compound, symmetry, method, width of hyperbolic range [eV], mean interband ε2 from 800 to 2500 nm
La6Co2Pd, "P-31m, No. 162", r2SCAN+rVV10, 0.00, 39